Calculated properties

* La2SnN [R-3m, No. 166]: DFT-PBEsol (remark: doubtful) Drude ħω_p (c-axis component) 1.745 eV, ρλ figure of merit for c-axis transport 76.30 10⁻¹⁶ Ω m²
* SrSi2 (strontium disilicide) [P63/mmc, No. 194]: DFT-r2SCAN (remark: doubtful) Drude ħω_p (c-axis component) 3.798 eV
* Sc2SnO [R-3m, No. 166]: DFT-r2SCAN (remark: doubtful) Drude ħω_p (c-axis component) 2.683 eV, ρλ figure of merit for c-axis transport 41.93 10⁻¹⁶ Ω m²
* WRu5 [P-62m]: DFT-r2SCAN (remark: doubtful) Drude ħω_p (c-axis component) 4.956 eV
* BaPd2Si [R-3m, No. 166]: DFT-r2SCAN (remark: doubtful) Drude ħω_p (c-axis component) 1.909 eV
* Ti2CAs [R-3m, No. 166]: DFT-r2SCAN (remark: doubtful) Drude ħω_p (c-axis component) 1.594 eV, ρλ figure of merit for c-axis transport 72.20 10⁻¹⁶ Ω m²
* Ba2Zn3 [P-3m1, No. 164]: DFT-PBEsol (remark: doubtful) Drude ħω_p (c-axis component) 2.576 eV, ρλ figure of merit for c-axis transport 25.38 10⁻¹⁶ Ω m²
* BaPdAlGa [R3m, No. 160]: DFT-PBEsol (remark: doubtful) Drude ħω_p (c-axis component) 3.013 eV, ρλ figure of merit for c-axis transport 17.34 10⁻¹⁶ Ω m²